Calculated properties

crystal & symmetry & case & method & remark & result \\
\hline
Ca3SnF2 & Cmcm & neutral Sn vacancy, 24-atom cell & PBEsol & doubtful: the moment doesn't fit the electron count, so bands are partly filled on this k-mesh & calculated E$_{LUMO}$ − E$_{HOMO}$ 0.000 eV \\
delafossite GaCuO$_{2}$ & R$\bar{3}$m & substitutional molybdenum on the copper site, 25% Mo doping & r2SCAN+rVV10 & - & calculated E$_{LUMO}$ − E$_{HOMO}$ 0.000 eV \\
TiTe & I4$_{1}$md & - & AM05 & - & calculated E$_{LUMO}$ − E$_{HOMO}$ 0.000 eV \\
CsCaMnCl6 & C2 & O substituting for Cl (site 1 of 3), 1 in 18 & GW (G₀W₀@r2SCAN) & - & calculated E$_{LUMO}$ − E$_{HOMO}$ 2.881 eV \\
cuprite Cu$_{2}$O & - & substitutional germanium on the copper site, 6.25% Ge doping & HSE06 & - & calculated E$_{LUMO}$ − E$_{HOMO}$ 0.000 eV \\
Ga$_{4}$NP$_{2}$As & Cm & substitutional carbon on the nitrogen site, 1 out of 4 & PBEsol & - & calculated E$_{LUMO}$ − E$_{HOMO}$ 0.000 eV \\
SnCdPSb & I2$_{1}$2$_{1}$2$_{1}$ & substitutional bismuth on the tin site, 1 out of 8 & LDA & - & calculated E$_{LUMO}$ − E$_{HOMO}$ 0.000 eV \\
GaB$_{2}$NAs$_{2}$ & P3m1 & neutral boron on the gallium site, supercell of 54 atoms & rVV10 & - & calculated E$_{LUMO}$ − E$_{HOMO}$ 0.000 eV \\
Al$_{2}$InScN$_{4}$ & P3m1 & neutral aluminum monovacancy (site 3 of 4), supercell of 48 atoms & MN15 & - & calculated E$_{LUMO}$ − E$_{HOMO}$ 2.446 eV; total spin magnetic moment of the cell 3 μB; max. atomic spin moment m$_{s}$ 0.535 μB \\
Al$_{2}$GaIn$_{5}$As$_{8}$ & Pm & neutral interstitial indium, supercell of 32 atoms & LDA & - & calculated E$_{LUMO}$ − E$_{HOMO}$ 0.000 eV \\
ScSbSeTe2 & P1 & neutral Sc vacancy (site 3 of 3), 30-atom cell & rVV10 & - & calculated E$_{LUMO}$ − E$_{HOMO}$ 0.000 eV \\
Sn$_{3}$Ti$_{2}$S$_{6}$Se$_{4}$ & P3m1 & - & LDA & - & calculated E$_{LUMO}$ − E$_{HOMO}$ 0.037 eV \\
Al$_{2}$Nb$_{3}$C & P4$_{1}$32 & substitutional oxygen on the carbon site, 1 out of 4 & MS-PBEl & - & calculated E$_{LUMO}$ − E$_{HOMO}$ 0.000 eV \\
InGa2AlSb4 & C2 & Sn substituting for In, 1 in 6 & vdW-DF-cx & - & calculated E$_{LUMO}$ − E$_{HOMO}$ 0.000 eV \\
stannite Cu2CdGeSe4 & I-42m & - & r2SCAN0 & - & calculated E$_{LUMO}$ − E$_{HOMO}$ 1.639 eV \\
Bi$_{3}$Te$_{2}$S & P$\bar{3}$m1 & - & HSE06+D3(BJ) & - & calculated E$_{LUMO}$ − E$_{HOMO}$ 0.038 eV \\
TiSn3S6Se2 & P-3m1 & neutral S vacancy (site 3 of 3), 36-atom cell & DD-RSH-CAM & - & calculated E$_{LUMO}$ − E$_{HOMO}$ 0.479 eV; total spin magnetic moment of the cell 2 μB; max. atomic spin moment m$_{s}$ 0.564 μB \\
orthorhombic BeSiN$_{2}$ & - & substitutional tellurium on the beryllium site, 1 out of 8 & PBEsol & - & calculated E$_{LUMO}$ − E$_{HOMO}$ 1.033 eV \\
MoW$_{3}$S$_{2}$Se$_{4}$Te$_{2}$ & P3m1 & substitutional phosphorus on the selenium site (site 3 of 4), 1 out of 12 & rev-vdW-DF2 & - & calculated E$_{LUMO}$ − E$_{HOMO}$ 0.000 eV \\
Ga5Al2As4Sb3 & Cm & Te substituting for As (site 4 of 4), 1 in 12 & r²SCAN & - & calculated E$_{LUMO}$ − E$_{HOMO}$ 0.000 eV \\
Pt$_{2}$SnHfSe$_{8}$ & P2/m & substitutional iron on the platinum site (site 2 of 2), 1 out of 4 & rev-vdW-DF2 & doubtful: the moment doesn't fit the electron count, so bands are partly filled on this k-mesh & calculated E$_{LUMO}$ − E$_{HOMO}$ 0.000 eV \\
In$_{2}$BaAs$_{2}$ & P2/m & substitutional tin on the arsenic site (site 2 of 4), 1 out of 16 & r²SCAN & - & calculated E$_{LUMO}$ − E$_{HOMO}$ 0.000 eV \\
Ga$_{7}$InTe$_{4}$S$_{4}$ & P3m1 & substitutional iodine on the tellurium site (site 2 of 4), 1 out of 12 & r2SCAN+D3(BJ) & - & calculated E$_{LUMO}$ − E$_{HOMO}$ 0.000 eV \\
beta-Y$_{2}$Si$_{2}$O$_{7}$ & C2/m & substitutional iron on the silicon site, 1 out of 6 & r2SCAN+rVV10 & - & calculated E$_{LUMO}$ − E$_{HOMO}$ 0.702 eV \\